Computed values

Calculations on monoclinic Li₂MgSnSe₂Te₂ in C2 with PBEsol (remark: doubtful) yield a hole conductivity effective mass (directional harmonic mean) of 0.562 m₀.
Calculations on tetragonal ordered AlAs₀.₅Sb₀.₅ in P4̄m2 with PBEsol yield a hole conductivity effective mass (directional harmonic mean) of 0.188 m₀, an isotropic shear modulus μ (Hill approximation) of 33.18 GPa, a VRH-averaged elastic modulus E of 84.39 GPa, a C11 of 112.5 GPa and a C12 of 26.22 GPa.
Calculations on RbYIn2Cl6 in R3 with PBEsol yield a hole conductivity effective mass (directional harmonic mean) of 1.775 m₀, an isotropic shear modulus μ (Hill approximation) of 2.88 GPa, a VRH-averaged elastic modulus E of 8.09 GPa, a C11 of 24.08 GPa and a C12 of 20.25 GPa.
With r2SCAN+D4, we obtain for trigonal ordered CaCd₀.₅Zn₁.₅Te₃ in P3m1 a hole conductivity effective mass (directional harmonic mean) of 0.378 m₀.
Calculations on InPS2Se2 in P1 with PBEsol+D3 (remark: doubtful) yield a hole conductivity effective mass (directional harmonic mean) of 0.755 m₀.
Calculations on monoclinic ordered Zn₀.₇₅Cd₀.₂₅S₀.₅Se₀.₅ in Cm with optB86b-vdW yield a hole conductivity effective mass (directional harmonic mean) of 0.307 m₀.
Calculations on orthorhombic Zr₃Pt₃GeSi₂ in Imm2 with TASK yield a hole conductivity effective mass (directional harmonic mean) of 0.403 m₀.
With r2SCAN, we obtain for monoclinic Mg₃AsClI₂ in Pm (remark: doubtful) a hole conductivity effective mass (directional harmonic mean) of 0.581 m₀.
With MGGAC, we obtain for rhombohedral ordered Mg₀.₄Zn₀.₆Se₀.₄Te₀.₆ in R3m a hole conductivity effective mass (directional harmonic mean) of 0.387 m₀.
With mBEEF, we obtain for tetragonal Cs₃AuBr₂ in I4/mmm a hole conductivity effective mass (directional harmonic mean) of 1.185 m₀.
With LDA, we obtain for Hf3SSe5 in P3m1 a hole conductivity effective mass (directional harmonic mean) of 0.240 m₀.
Calculations on trigonal Tl₇InS₄ in P3m1 with SCAN+rVV10 yield a hole conductivity effective mass (directional harmonic mean) of 0.426 m₀ and an alloy formation enthalpy from the P3̄m1 parent compounds In₂S and Tl₂S of -4.944 meV atom⁻¹.